Compound; Space group; Case; Functional; net spin moment change of the simulation cell after inserting one copper atom [Bohr magnetons]
Ni3Co7; Amm2; Cu interstitial (Cu_i); r²SCAN; -0.15
AlFe4Si3; P4/mmm; Cu interstitial (Cu_i); r²SCAN; 0.59